First-principles data

Within DFT-r2SCAN, the 12 O atoms (those within 4 Å of the defect) at interstitial H (charge -1; as H on metal; nearest metals In at 1.9 Å, Ga at 2.4 Å, In at 2.6 Å, Ga at 2.9 Å and In at 3.0 Å) in amorphous In-Ga oxide (In:Ga = 2:1) (remark: not checked against measurements; a learned potential made the glass; usually not the lowest form at this charge; without the cell's charged background, about 0.2 eV higher per unit of positive charge) is found to have a mean O 1s ΔBE (initial state, same atoms, defective minus defect-free) of -0.07 eV.
Within ωB97M-V//ωB97X-D3(BJ), the gas-phase dissociative electron attachment e⁻ + CF3OCH3 → CF3 + OCH3⁻ (parent molecule: methyl trifluoromethyl ether) (remark: not checked against measurements) is found to have a thermochemical threshold at 0 K of 3.00 eV.
Within PBE0-D3(BJ)//ωB97X-D3(BJ), gas-phase NbF3 fragmenting into NbF2 and atomic fluorine (remark: not checked against measurements; a ground state's spin is unsure) is found to have a bond cleavage energy at 0 K of 5.58 eV.
The I1-type BSF on (0001) in aluminum nitride AlN (No. 186) was studied in HSE06 on r2SCAN geometries, where its change in electron potential energy across the fault in the direction of the cation face equals -0.290 eV.
(allyl)(cyclopentadienyl)palladium adsorbed on hydroxylated α-Al2O3(0001), with 15.3 bridging OH per nm² (associative (non-dissociative) adsorption at 0.73 nm⁻²) was studied in rev-vdW-DF2//r2SCAN+rVV10 (remark: not checked against measurements), where its adsorbate binding energy E_b (more negative = stronger binding) equals -0.76 eV.
Within r2SCAN+rVV10, h-BN-like GaN with 8.33% Y substitution on the cation sublattice, layers constrained to be planar (epitaxial constraint: wurtzite-phase (0001), biaxial strain -3%, single quasirandom configuration, Ga44Y4N48) (remark: not checked against measurements) is found to have a relative energy with respect to the wurtzite film of 618.2 meV per formula unit.
An O atom (bonded to 3 In at 2.03 to 2.13 Å) in a-InGaZnO (In:Ga:Zn = 4:1:1) (undefected host, quenched structure no. 3) was studied in HSE06 on r2SCAN geometries (remark: such values missed their lab check; a learned potential made the glass), where its nuclear quadrupole coupling constant C_Q of ¹⁷O equals 6.12 MHz.
gaseous IrCp(thf) (name: (cyclopentadienyl)(tetrahydrofuran)iridium) was studied in ωB97M-V//ωB97X-D3(BJ) (remark: a ground state's spin is unsure), where its Ir 5d contribution to the orbital from which the electron is removed in vertical ionisation equals 52 %, its C 2p contribution to the orbital from which the electron is removed in vertical ionisation equals 41 %, its share of the vertical-ionization hole orbital not accounted for by the isolated atoms' occupied shells equals 5 % and its RMS radius of the orbital vacated by vertical ionization equals 1.8 angstrom.
The initial uptake of bis(2,4-dimethylpentadienyl)ruthenium after the inhibitor (dimethylamino)trimethylsilane (100 Pa; a full layer wherever it stays) on bare Ru(0001) versus amorphous Si3N4 with 4.3 NH2 and 4.3 NH per nm² (precursor at 10 Pa) was studied in transition-state theory on optB88-vdW//r2SCAN+rVV10 (no better than guessing on published processes) (remark: r2SCAN+rVV10 missed its lab check on sticking probabilities; first steps on ideal surfaces, not a film's selectivity; one patch of a glass that a learned potential made; the slab has a lower form; this approach missed its lab check on selectivity; uptake on Ru(0001) may be too high), where its log10(R_Ru(0001)/R_Si3N4) for uptake at 150 °C equals -2.8, its log10(R_Ru(0001)/R_Si3N4) for uptake at 250 °C equals -4.0 and its log10(R_Ru(0001)/R_Si3N4) for uptake at 350 °C equals -4.3.
Within HISS + transition-state theory with r2SCAN prefactors, V_O defect in amorphous In-Zn oxide, In/Zn = 5/1 (structure 3, 174 atoms per cell) (remark: a learned potential made the glass; not checked against measurements; corrected for the glass's own relaxation) is found to have a base-10 logarithm of the defect diffusivity in cm²/s at 100 °C in the +2 charge state of -22.0, a base-10 logarithm of the defect diffusivity in cm²/s at 200 °C in the +2 charge state of -17.4, a base-10 logarithm of the defect diffusivity in cm²/s at 300 °C in the +2 charge state of -14.4 and a base-10 logarithm of the defect diffusivity in cm²/s at 400 °C in the +2 charge state of -12.3.
Within r2SCAN+rVV10, the reaction O-H* + Hf(NEtMe)4 → O-Hf(NEtMe)3* + HNEtMe (Hf(NEtMe)4 = tetrakis(ethylmethylamido)hafnium) at a full inhibitor layer of acetic acid (bound by AcOH + OH* → C2H3O2* + H2O; 6.7 per nm²), less one molecule per cell, on a-HfO2 with a surface OH coverage of 6.7 per nm² (1.19 nm² surface unit cell) (remark: not checked against measurements; a surface atom is drawn up, over an unknown barrier; one patch of a glass that a learned potential made; the separated products may be too high) is found to have a reaction energy from the separated reactants to the separated products of -0.94 eV.
Int2 (Ti(OH)2F-OTi(OH)3 + HF, Ti–O cleavage, TiO2 cluster model, aq.) (3 further explicit waters, etchant at 1 mol/L, a path on which the metal first binds the new group; at this point: with the bond whole and a new group other than water on the metal) was studied in ωB97M-V/SMD//B3LYP-D4, where its bond order (Wiberg) of the Ti–O linkage to the departing fragment equals 0.40, its intrinsic atomic orbital partial charge on the central titanium atom equals 1.52 e and its net atomic charge of the leaving O from IAO population analysis equals -0.78 e.
Within r2SCAN+rVV10, a 5-atom Ta cluster on bare θ-TaN(0001), ending in Ta (most favorable adsorption geometry found, cluster unreacted with the surface) (remark: this method missed its lab check; the program warned about an electronic state; the slab's magnetism may be an artefact) is found to have a per-atom dissociation energy of the supported cluster into isolated adatoms of 0.58 eV, a detachment energy of one atom to an isolated adatom of 0.76 eV, a formation energy per atom with respect to bulk metal of 0.67 eV, a per-atom atomization energy of the supported cluster, to free atoms and the bare surface of 7.63 eV and a fragmentation energy into adsorbed clusters of 3 and 2 atoms of 0.95 eV.
Within HSE06 (relaxed in HSE06), O interstitial in amorphous In-Zn-O (In:Zn = 2:1) (at a site where it rests at charge 0 as a peroxide ion, with O bonded to Zn at 2.02 Å, In at 2.31 Å, and O bonded to In at 2.12 Å, Zn at 2.15 Å, Zn at 2.16 Å, Fermi level at the conduction band minimum, against ½O2) (remark: a learned potential made the glass; not checked against measurements, and a related check on crystals missed; one site in one model) is found to have an E_form, charge state 0 of 0.83 eV and an E_form, charge state -2 of -0.22 eV.
Within r2SCAN on r2SCAN+rVV10 geometries, one NH3 molecule in Si22C22O33H66 supercell representing low-k OSG (SiCOH) with one terminal methyl per Si (remark: not checked against measurements; the glass is a bond-switching model; in some cells what the saddle joins is unconfirmed, or the barrier is only a lower bound for its path, or a lower path may be missing, or one of the path's saddles is unconfirmed, so the barrier may be too low, or the top is approximate, as no saddle converged, or the gas only turns or shifts at the saddle) is found to have a median permeation barrier over 5 cells (highest point on the lowest-barrier path through the glass, relative to the free gas) of 0.16 eV and a 5-cell median of the bottleneck energy on the easiest diffusion path through the glass, relative to the most stable site of 0.38 eV.
The reaction O-H* + HfCl4 → O-HfCl3* + HCl at a full inhibitor layer of bis(dimethylamino)dimethylsilane (bound by SiMe2(NMe2)2 + H* → SiC4H12N* + C2H7N; 2.3 per nm²), less one molecule per cell, on hydroxylated monoclinic ZrO2(-111), with 4.5 bridging OH per nm² (1.33 nm² cell) was studied in rev-vdW-DF2//r2SCAN+rVV10 (remark: not checked against measurements), where its apparent activation energy relative to the separated reactants equals -1.74 eV, its activation barrier from the adsorbed state equals 1.01 eV, its increase in TS energy caused by the inhibitor, relative to the uninhibited surface, each at its best site equals 0.22 eV, its energy of the adsorbed products relative to the separated reactants equals -2.16 eV and its reaction energy from the separated reactants to the separated products equals -1.83 eV.
gaseous CClI2 (name: chlorodiiodomethyl radical) was studied in ωB97X-D3(BJ), where its harmonic vibrational frequency of mode 1 of 6 (ascending order) equals 122 cm⁻¹, its harmonic vibrational frequency of mode 2 of 6 (ascending order) equals 153 cm⁻¹, its harmonic vibrational frequency of mode 3 of 6 (ascending order) equals 186 cm⁻¹, its harmonic vibrational frequency of mode 4 of 6 (ascending order) equals 311 cm⁻¹, its harmonic vibrational frequency of mode 5 of 6 (ascending order) equals 794 cm⁻¹ and its harmonic vibrational frequency of mode 6 of 6 (ascending order) equals 906 cm⁻¹.
the process e⁻ + HfCl(NH2)2 → HfCl(NH2) + NH2⁻ (dissociative attachment, gas phase) was studied in CCSD(T)//ωB97X-D3(BJ) (remark: not checked against measurements; the spin-orbit correction may lower a closed shell slightly too much), where its thermochemical threshold at 0 K equals 3.58 eV.
Within PBE0-D3(BJ)//ωB97X-D3(BJ), gaseous HfMe (name: methylhafnium) (remark: not checked against measurements) is found to have an ionisation energy (vertical) of 6.39 eV, an adiabatic ionisation potential (AIP) of 6.34 eV and a vertical first electron affinity of 0.20 eV.
An N atom (in FN; bonded to F, and to 2 Si of the surface) of reacted NF3 (split into FN (on Si) and 2 × F (on Si)) on (2×1)-reconstructed Si(100) surface with each dimer atom capped by one H (θ = 0.85 nm⁻²) was studied in PBEsol ΔSCF on r2SCAN+rVV10 geometries (remark: other products may be lower; less sure, as electrons probably drifted into a level that the hole pulls down), where its N 1s core-level binding energy (CLBE, from the surface's pre-adsorption vacuum level, aligned to one measured peak) equals 403.79 eV.
Within PBE0-D3(BJ), the gas-phase reaction Ti(tBu)Cl3 → TiHCl3 + Me2C=CH2 (remark: not checked against measurements) is found to have a ΔrH(298 K) of 145.4 kJ/mol and a ΔS_rxn at 298 K and 1 bar of 170 J/(mol K).
A Zn atom (bonded to 3 O and 1 H; to 4 O without the defect; 2.02 Å from the defect) at an O vacancy holding one H (charge +1; as H on metal; the missing O was bonded to 4 Zn; nearest metals Zn at 2.0 Å, Zn at 2.0 Å, Zn at 2.0 Å, Zn at 3.0 Å and Zn at 3.4 Å) in a-InGaZnO (In:Ga:Zn = 1:1:4) was studied in DFT-r2SCAN (remark: not checked against measurements; a learned potential made the glass; without the cell's charged background, about 0.2 eV higher per unit of positive charge; with the core hole its sign may differ), where its Zn 1s BE shift (initial state only) vs. mean Zn BE of the defect-free film equals 0.95 eV and its defect-induced initial-state shift in the Zn 1s binding energy of the same atom equals 0.75 eV.
Within HSE06 on r2SCAN geometries, an O atom (bonded to 2 Ga and 1 Zn; 3.66 Å from the defect) at interstitial H (charge -1; as a hydroxyl; nearest metals Zn at 2.4 Å, Ga at 2.5 Å, Ga at 2.7 Å, Zn at 2.9 Å and Zn at 2.9 Å) in amorphous InGaZnO4 (remark: such values missed their lab check; a learned potential made the glass; it may ionize in a larger cell; metals trap two of the electrons, and in HSE06 such forms are almost never as stable as charge +1) is found to have a nuclear quadrupole coupling constant C_Q of ¹⁷O of 5.80 MHz.
Within ωB97M-V/SMD//B3LYP-D4, aqueous acid attack by H3O⁺ on cluster-modeled Al2O3 (Al(OH)2(H2O)-OAl(OH)2(H2O)) with hydrolytic Al-O bond rupture (hydrolysis reaction, 3 additional explicit waters, etchant concentration 1 mol/L) (remark: this method missed its lab check; includes the metal's uptake of water; the metal may hold too few waters; forms with a further bridge, which can be much lower, were left out) is found to have an electronic energy ΔE of the prereaction complex referenced to the free reactants of -129.9 kJ/mol, a transition-state electronic energy for Al–O bond cleavage relative to separated reactants of -86.1 kJ/mol and an electronic energy of the post-reaction complex with respect to the separated reactants of -103.0 kJ/mol.